Formula; Symmetry; Method; E_form [eV per atom]
Ba₂MnCd₃Sb₄; P3m1; r²SCAN+rVV10; -0.67
defect chalcopyrite mercury indium selenide; -; r²SCAN+rVV10; -0.58
niobium dioxyfluoride; P6̄m2; DFT-PBEsol; -2.85
CsScW₂O₈; P3̄m1; DFT-r2SCAN; -2.71
YbCdPb; P-6m2; BEEF-vdW; -0.25
Li₄Ni₃Ti₂O₉; C2/m; r²SCAN+U; -2.31
AgBe₃ScS₅; R3m; DFT-r2SCAN; -1.27
Cs₂InCl₄; C2/m; r²SCAN+rVV10; -1.92